The vacancy-F pair (v$_{Ga}$–F$_{i}$) in wurtzite GaN (P6$_{3}$mc, #186) (charge -1, spin 1/2, about C1 symmetry, nucleus: Ga with 4 N at 1.92 to 1.96 Å, 1.92 Å from the atom with the most spin) was studied in r²SCAN on HSE06 geometries, where its ⁶⁹Ga nuclear quadrupole coupling eQV_zz/h equals 11.7 MHz and its site spin magnetisation (Voronoi-cell integration) equals -0.007 electrons. Within DD-PBE0 on HSE06 geometries, an interstitial C atom (C$_{i}$) in beta-Ga$_{2}$O$_{3}$ (C2/m, #12) (charge +3, spin 1/2, about Cs symmetry, nucleus: Ga with 4 O at 1.79 to 1.96 Å, 2.68 Å from the atom with the most spin) (remark: this charge is never the stable one) is found to have a ⁶⁹Ga nuclear quadrupole coupling eQV_zz/h of 44.7 MHz and a site spin magnetisation (Voronoi-cell integration) of 0.016 electrons.